First-principles data

- HfNbS2Te2 (P3m1): r2SCAN+rVV10 incompressibility 34 GPa